monoclinic Ga2SSeTe (010) surface [Cm], t_film = 3.9 Å | GGA-PBEsol | surface energy 0.3 J m-2